First-principles data

intermetallic Cu11Zn13 in Pmm2 (treated as non-magnetic) was studied in DFT-r2SCAN, where its theoretical density equals 8.54 g/cm³, its energy of cohesion equals 2.68 eV atom⁻¹ and its total DOS at the Fermi energy equals 0.26 per eV per atom.
Within DFT-HSE06, the calcium titanium rhenium oxide Ca2TiReO6 in P2_1/c is found to have an average volume per atom of 11.4 Å3/atom.
the magnesium gallium arsenide MgGa2As2 in R-3m (start: HSE06) was studied in G0W0@HSE06 with spin-orbit coupling, where its G0W0 class margin equals 0.98 eV, its E_inv (G0W0, negative for inverted bands) equals 0.98 eV and its lasting inversion energy from one-shot GW equals 0.98 eV.
FeSrSi2O6 in P6_3/mcm was studied in r²SCAN+U, where its average volume per atom equals 11.7 Å3/atom.
WGa in P42/mmc was studied in the learned potential PET-MAD, at its own relaxed structure and not DFT's, where its V0 (MLIP-relaxed structure) equals 15.15 Å3/atom, its MLIP formation energy (MLIP-relaxed structures) equals 0.306 eV atom⁻¹ and its energy relative to competing phases from a machine-learning potential at its own optimized geometries equals 336 meV per atom.
MnNH·NH3 in P2_1/c was studied in the RPA on the spins' coupling (on r²SCAN+U's orbitals), where its RPA ferromagnetic stabilization energy equals -737 meV per magnetic atom.
Within DFT-r2SCAN, the tin carbide Sn2C in P-3m1 (remark: the magnetic order is undecided) is found to have a magnetic moment of 0.00 Bohr magnetons per atom.
the copper manganese oxide CuMn3O4 in C2/m (transition: Néel) was studied in HSE06 fit to orders, where its Weiss temperature θ from exchange constants fitted to HSE06 spin-configuration energies equals -755 K.
the yttrium aluminum sulfide YAl3S6 in Pbca was studied in r²SCAN+rVV10, where its magnetic moment equals 0.00 Bohr magnetons per atom.
Within r²SCAN+rVV10, Sn2GeO4 in Pc is found to have a theoretical density of 5.59 g/cm³, a ΔE vs. competing phases of 320 meV per atom and an energy of cohesion of 4.55 eV atom⁻¹.
TiFeLaSrSiN3 in P4/nmm was studied in DFT-PBEsol (remark: the magnetic order is undecided), where its maximum local magnetic moment equals 1.03 Bohr magnetons, its magnetisation μ0M equals 0.10 T, its modulus of the electron spin polarization P(EF) equals 14 % and its energetic preference for ferromagnetism over the lowest-lying alternative ordering equals 0.0 meV per magnetic atom.
RuTa3S8 in Imm2 was studied in optB86b-vdW, where its average volume per atom equals 18.6 Å3/atom.
Within DFT-r2SCAN, AlSi in R-3m is found to have a heat of formation of 0.24 eV atom⁻¹.
Within r²SCAN+U, the nickel iron hafnium oxide NiFeHfO5 in P2_1/c is found to have a ΔE vs. competing phases of 117 meV per atom.
When ZrO2 (P42/nmc) is measured, the band gap is 5.8 eV (tetragonal) and the density is 6.1 g/cm³ (tetragonal, theoretical density). When ZrO2 (tetragonal, P42/nmc) is measured, the smallest direct gap is 5.87 eV (film, nanostructure, 5 nm layers in Al2O3 nanolaminate, Al2O3 absorption subtracted, optical transmission and reflection). t-ZrO2 was studied in DFT-HSE06, where its calculated direct gap Eg^dir equals 5.83 eV, its calculated E_gap with SO coupling equals 5.74 eV, its theoretical density equals 6.11 g/cm³ and its ΔE vs. competing phases equals 33 meV per atom.
Within r²SCAN+U+rVV10, the chromium ruthenium oxide Cr2Ru2O11 in R32 is found to have an exfoliation energy (E_exf) of 18.8 meV Å⁻².
Within DFT-r2SCAN, the (10-10) face of beryllium aluminum oxide Be15Al4O21 in P31m is found to have an ionization potential (IP) of 7.02 eV.
Within DFT-r2SCAN, GeBO2 in C2 is found to have an average volume per atom of 14.7 Å3/atom.
Within DFT-r2SCAN, intermetallic TiTaMn6 in Fm-3m is found to have a bulk modulus K of 129 GPa.
the platinum phosphide Pt3P4 in Pbca was studied in r²SCAN+rVV10, where its magnetic moment equals 0.00 Bohr magnetons per atom.
The (11-1) surface of NaCd4BiAs4 in P2/m was studied in r²SCAN+rVV10, where its ionization potential (IP) equals 4.65 eV.
As measured, AlPO4 (berlinite, P3121) has a density of 2.64 g/cm³ (natural crystal). Within DFT-r2SCAN, AlVO4-type AlPO4 in P-1 is found to have a theoretical density of 3.30 g/cm³, a ΔE vs. competing phases of 39 meV per atom and an energy of cohesion of 5.88 eV atom⁻¹.
Within r²SCAN+U, AlSc4FeCu2O10 in P-6m2 is found to have a theoretical density of 4.32 g/cm³ and a ΔE vs. competing phases of 31 meV per atom.
Within DFT-r2SCAN, intermetallic WNiRu in Pmn2_1 is found to have a calculated E_gap of 0.00 eV.
Within DFT-PBEsol, the cobalt manganese nitride CoMnN2 in P-4m2 is found to have a bulk modulus K of 284 GPa.
Within DFT-r2SCAN, the tantalum niobium iron germanide TaNb4Fe4Ge4 in I4/m is found to have a heat of formation of -0.36 eV atom⁻¹.
the neodymium titanium antimonide NdTi5Sb in I4/mmm was studied in DFT-r2SCAN, where its average volume per atom equals 20.9 Å3/atom.
intermetallic NbWCo in Imma was studied in DFT-r2SCAN, where its theoretical density equals 12.25 g/cm³, its ΔE vs. competing phases equals 144 meV per atom, its energy of cohesion equals 6.32 eV atom⁻¹ and its total DOS at the Fermi energy equals 0.89 per eV per atom.
Measurements on AgInSe2 (chalcopyrite, I-42d) find a band gap of 1.2 eV (298 K). AgInSe2 in Pna21 was studied in r²SCAN+rVV10, where its calculated E_gap equals 0.49 eV.
Within DFT-r2SCAN, ZnY2GeO6 in P-1 is found to have a calculated E_gap of 3.83 eV.
Ti8C3N4 in C2/m was studied in DFT-r2SCAN, where its average volume per atom equals 10.4 Å3/atom.
the silver scandium ruthenium oxide Ag2ScRuO5 in Pnma was studied in DFT-r2SCAN, where its maximum local magnetic moment equals 1.37 Bohr magnetons, its magnetisation μ0M equals 0.00 T and its energetic preference for ferromagnetism over the lowest-lying alternative ordering equals -28 meV per magnetic atom.